W replacing Si in 4H-silicon carbide (4H polytype, charge -1, spin 3/2, on the hexagonal site of Si, about C3v symmetry, nucleus: C with 3 Si at 1.84 to 1.85 Å and 1 W at 2.09 Å, 2.09 Å from the atom with the most spin) was studied in PBEsol on HSE06 geometries (remark: a mean over unlike nuclei or directions), where its isotropic ¹³C hyperfine coupling constant equals -6.03 MHz, its dipolar ¹³C hyperfine coupling constant T (A∥ = a_iso + 2T) equals 0.42 MHz and its Voronoi spin population of the atom equals 0.109 electrons.